Q: What does r2SCAN+rVV10 give for La₆GeSe₄ (space group Cmcm, no. 63)?
A: The saturation magnetisation μ_0M_s is 0.064 T and the degree of spin polarisation at the Fermi energy is 3 %.

Task: estimate the r2SCAN+U result for the rubidium nickel rhodium fluoride Rb₂NiRh₃F₁₂ (space group R3̄m, no. 166).
Answer: saturation magnetisation μ_0M_s 0.042 T and degree of spin polarisation at the Fermi energy -100 %

Task: estimate the DFT-r2SCAN result for the copper platinum chromium oxide CuPtCrO₆ (space group P3̄1c, no. 163).
Answer: saturation magnetisation μ_0M_s 0.13 T and degree of spin polarisation at the Fermi energy -100 %

Task: estimate the r2SCAN+U result for FeRh2O6 (space group P-31m).
Answer: saturation magnetisation μ_0M_s 0.25 T and degree of spin polarisation at the Fermi energy 100 %

Q: What does r2SCAN+U give for NaSr2PuO6 (space group P21/c)?
A: The saturation magnetisation μ_0M_s is 0.079 T.

Q: What does DFT-r2SCAN give for VRh4CuGa2 (space group P4/mmm)?
A: The saturation magnetisation μ_0M_s is 0.074 T and the degree of spin polarisation at the Fermi energy is 21 %.

Task: estimate the DFT-r2SCAN result for intermetallic Ni₃Pt₂Cu (space group C2/m, no. 12).
Answer: saturation magnetisation μ_0M_s 0.47 T and degree of spin polarisation at the Fermi energy -71 %

Q: What does DFT-r2SCAN give for intermetallic Y₃Co₈Al (space group R3m, no. 160)?
A: The saturation magnetisation μ_0M_s is 0.70 T and the degree of spin polarisation at the Fermi energy is -42 %.